Calculated properties

DFT (r2SCAN) run on strontium orthostannate(110) [Cmce, no. 64], 13.0 Å film finished: ionisation energy = 5.5 eV
N12 run on Bi1 Sc1 Zr2 [Cmcm, no. 63] (remark: doubtful: it includes the strain energy of another functional's geometry) finished: formation energy from the elements = -0.4 eV per atom
DFT (r2SCAN) run on Ir4 Mo5 Ni1(110) [P4/mmm, no. 123], 7.7 Å film finished: calculated bandgap energy = 0.0 eV
DFT (r2SCAN) run on Ga3 Rh4 Sc1 [Pmmm, no. 47] finished: density of states within about 0.4 eV of the Fermi energy = 0.288 states/eV per atom
DFT (r2SCAN) run on Au8 Hf2 Zn1(010) [Immm, no. 71], 9.8 Å film finished: mean nearest-neighbour distance = 2.706 Å, vertical distance between the film's topmost and bottommost nuclei = 9.580 Å, minimum atomic pair distance r_min = 2.463 Å
SOGGA run on Au3 In1 Sc4(11-20) [R-3m, no. 166], 4.8 Å film finished: work function φ = 3.8 eV
DFT (PBEsol) run on B2 CoFe [Pm-3m, no. 221], neutral Co-site vacancy, 32-atom cell finished: density of states within about 0.4 eV of the Fermi energy = 0.824 states/eV per atom, spin polarization near EF = -63.23 %, total spin moment per cell = 69.17 μB, highest spin magnetic moment among all atomic sites = 2.740 μB
DFT (PBEsol) run on Ga8 Mg2 Ni1 [Cmmm, no. 65], Pb substitutional on Ga (site 2 of 3), 1 in 24 finished: density of states within about 0.4 eV of the Fermi energy = 0.377 states/eV per atom